Calculated properties

sapphire (Al2O3), carbon atom occupying an oxygen lattice site complexed with a calcium atom occupying an aluminum lattice site, charge 0, spin 1/2, about C1 symmetry, nucleus: Al with 5 O at 1.85 to 1.99 Å and 1 C at 2.14 Å, 2.14 Å from the atom with the most spin | r2SCAN on HSE06 geometries (remark: this charge is never the stable one; the isotropic part lacks core polarization) | ²⁷Al isotropic hyperfine coupling constant: 62.8 MHz | ²⁷Al anisotropic hyperfine constant b (A∥ = a + 2b): 7.60 MHz
AlN, germanium atom occupying an aluminum lattice site complexed with the aluminum vacancy, charge +1, spin 3/2, about Cs symmetry, nucleus: Al with 4 N at 1.87 to 1.90 Å, 4.61 Å from the atom with the most spin | HSE (remark: the isotropic part lacks core polarization) | ²⁷Al isotropic hyperfine coupling constant: -9.41 MHz | ²⁷Al anisotropic hyperfine constant b (A∥ = a + 2b): 0.32 MHz